Simulation summary

- SiSe [Fm-3m]: MACE-MPA-0 (machine-learned potential) (remark: doubtful: it includes the strain energy of another functional's geometry) energy difference ΔE with respect to the Cmc21 phase 354.5 meV per atom